{"compound": "MgZnO2 (space group 26, Pmc2₁) with an Mo concentration of 6.6×10²⁰ cm⁻³ on Zn sites (3.12% of them)", "system": "ordered alloy, periodic array of neutral dopants, at the undoped r2SCAN lattice, site symmetry 1, no spin-orbit coupling", "method": "LAK on r2SCAN geometries", "remark": "the same calculation in HSE06 missed its lab check; another form is close in energy, and other methods may prefer it", "Fermi level above the valence band edge [eV]": 3.574, "rise of the absorption edge [eV]": 0.724, "optical effective mass of the electrons [m_e]": 0.465, "unscreened plasma energy [eV]": 1.40}
{"compound": "cubic BN (F-43m) with Si at 6.25% of the B positions and a dopant density of 5.3 × 10²¹ /cm³", "system": "neutral dopants on a regular lattice, r2SCAN cell of the dopant-free crystal, SOC off", "method": "r2SCAN meta-GGA", "remark": "the same calculation in HSE06 missed its lab check; the Fermi level is uncertain", "Fermi level above the valence band edge [eV]": 5.860}
{"compound": "MgZnO2 (Pmc21) with Ce replacing 12.5% of the Mg atoms, i.e. 2.6×10²¹ Ce atoms per cm³", "system": "chemically ordered alloy, periodic neutral impurities, r2SCAN lattice of the undoped host, spin-orbit coupling neglected", "method": "TASK on r2SCAN geometries", "remark": "the same calculation in HSE06 missed its lab check; the Fermi level is uncertain", "Fermi level above the valence band edge [eV]": 5.019, "rise of the absorption edge [eV]": 1.260}
{"compound": "rutile GeO2 (P42/mnm) with Sb on 2.08% of the Ge sites (7.5×10²⁰ cm⁻³)", "system": "periodic array of neutral dopants, at the undoped r2SCAN lattice, no spin-orbit coupling", "method": "r2SCAN meta-GGA", "remark": "the same calculation in HSE06 missed its lab check", "Fermi level above the valence band edge [eV]": 3.297, "rise of the absorption edge [eV]": 0.996, "optical effective mass of the electrons [m_e]": 0.417, "unscreened plasma energy [eV]": 1.57}
{"compound": "S-substituted BP (F-43m, P-site dopant fraction 6.25%, dopant concentration 2.7×10²¹ cm⁻³)", "system": "neutral dopants on a regular lattice, r2SCAN cell of the dopant-free crystal, SOC off", "method": "HSE06 on r2SCAN geometries", "remark": "this method missed its lab check", "Fermi level above the valence band edge [eV]": 2.393, "optical effective mass of the electrons [m_e]": 0.436, "unscreened plasma energy [eV]": 2.91}
{"compound": "rutile GeO2 (P42/mnm) containing 7.5×10²⁰ cm⁻³ substitutional Cl on O sites (1.04% site fraction)", "system": "neutral dopants on a regular lattice, r2SCAN cell of the dopant-free crystal, SOC off", "method": "LAK on r2SCAN geometries", "remark": "the same calculation in HSE06 missed its lab check", "Fermi level above the valence band edge [eV]": 3.718, "rise of the absorption edge [eV]": 0.999, "optical effective mass of the electrons [m_e]": 0.425, "unscreened plasma energy [eV]": 1.56}
{"compound": "cubic BN (F-43m) with Si at 3.12% of the B positions and a dopant density of 2.7 × 10²¹ /cm³", "system": "neutral dopants on a regular lattice, r2SCAN cell of the dopant-free crystal, SOC off", "method": "r2SCAN meta-GGA", "remark": "the same calculation in HSE06 missed its lab check", "Fermi level above the valence band edge [eV]": 5.538, "optical effective mass of the electrons [m_e]": 0.448, "unscreened plasma energy [eV]": 2.86}
{"compound": "silicon-doped InSb (F-43m) with a dopant concentration of 4.5×10²⁰ atoms/cm³ (3.12% of the indium replaced)", "system": "ordered neutral dopants, r2SCAN+rVV10 lattice parameters of the pristine host, spin-orbit coupling neglected", "method": "HSE06 on r2SCAN geometries", "remark": "this method missed its lab check; the Fermi level is uncertain; the sampled k-points may miss some valleys", "Fermi level above the valence band edge [eV]": 1.234, "rise of the absorption edge [eV]": 0.984}